compound, space group, method, result
Al7AsSb6, I-4m2, DFT (PBEsol), volume 28.2 Å³/atom
MgZn6Te7, R3m, HSE06 hybrid DFT, calculated band gap 2.26 eV